We ran r²SCAN on SrCrTeO$_{6}$ (space group P-31c) and found that its net magnetic moment μ is 0.0 μ_B/atom. When Li$_{3}$RhH$_{4}$ (space group Cmcm) (300 K) is calculated with r²SCAN, the phonon frequency below which 50% of the heat is carried for a grain size of 100 nm is 78 1/cm and the phonon frequency below which 90% of the heat is carried for a grain size of 100 nm is 264 1/cm.